DFT results

crystal	case	theory	remark	result
BCl2(ads) → BCl(ads) + Cl(ads) on the Rh(100) surface	-	harmonic transition-state theory on optB88-vdW//rev-vdW-DF2	the same calculation in rev-vdW-DF2 missed its lab check on barriers; no saddle was found on the path	log10 of the rate constant of the forward reaction in s⁻¹ at 200 °C 11.4; log10 of the rate constant of the forward reaction in s⁻¹ at 300 °C 11.9; log10 of the rate constant of the forward reaction in s⁻¹ at 400 °C 12.2; lg(k_rev/s⁻¹) at 300 °C, site-normalised, unit coverages 1.6
amorphous InGaZnO4 (a-InGaZnO4)	In atom (bonded to 6 O; 3.29 Å from the defect) at an O vacancy with one H 2.4 Å away (charge -1; as H on metal; the missing O was bonded to 3 In and 1 Ga; the metals nearest to the vacant site are Ga at 1.4 Å, In at 1.9 Å, In at 2.1 Å, In at 2.5 Å and Ga at 3.4 Å)	r2SCAN	not checked against measurements; a learned potential made the glass; it may ionize in a larger cell; metals trap two of the electrons, and in HSE06 such forms are almost never as stable as charge +1; without the cell's charged background, about 0.2 eV higher per unit of positive charge; with the core hole its sign may differ	In 1s XPS binding energy shift (initial-state approximation) referenced to the mean of all In sites in the defect-free film -0.12 eV; initial-state chemical shift of the In 1s XPS binding energy from the same atom's defect-free value -0.12 eV
N diffusion along the coincidence interface of Cu(111) with N-terminated TiN(111)	matched at 4:3 surface cells, rotated by 30°, TiN strained by -2.4% and -2.4%	r2SCAN	this method missed its lab check; an idealized interface	segregation energy relative to the most stable site in bulk Cu (negative = favourable) -0.03 eV
bare Ni(111) surface	ordered monolayer of the phosphonic acid C7H9O3P (R-PO(OH)2 → RPO3H* + ½ H2, R = benzyl), 3.21 molecules per nm², 1 per cell	r²SCAN+rVV10 on rev-vdW-DF2 geometries	this kind of calculation missed its lab check; such changes were mostly too negative	ΔΦ -1.50 eV